[RPBE//r²SCAN+rVV10] α-quartz SiO2(10-10) with 7.6 vicinal silanols per nm², etch step (*O)2SiF2 + HF(g) + NH3(g) → (*O)SiF3 + *OH + NH3(g) (HF breaking the Si-O back bond, with NH3 as the proton's relay; once the site has reacted with 1 HF), 1.31 nm² cell (remark: not checked against measurements; a better way to the gas may need less): desorption energy E_des of the volatile product = 0.12 eV